Computed values

GaZr₂C [R3m], substitutional In impurity at the Ga site (InGa), 1 out of 7 by HSE06 hybrid DFT => density of states within about 0.4 eV of the Fermi level 0.273 states/eV per atom